Crystal	Space group	Functional	Theoretical band gap [eV]
Cs2NaEuF6	Fm-3m	DFT-r2SCAN	0.9